With DFT-r2SCAN, we obtain for the (1 1 0) surface plane of cadmium zinc selenide CdZn7Se8 (space group F-43m) (top layer Se, then Zn4Se2, from the bulk band edges) an E_vac − E_VBM of 5.95 eV.
With DFT-r2SCAN, we obtain for CuBSeS(0 1 1) (space group I212121) (top layer Cu, then Se, from the bulk band edges) an E_vac − E_VBM of 4.84 eV.